DFT results

## P2Te5 (space group Fdd2)
r2SCAN results
remark: doubtful: it relaxed to a cell whose proportions differ from the given one's by over 8%; without LO-TO splitting
highest optical phonon frequency at Γ: 331 cm-1

## ZnHgCdSe3 (space group Imm2)
r2SCAN results
remark: without LO-TO splitting
highest optical phonon frequency at Γ: 202 cm-1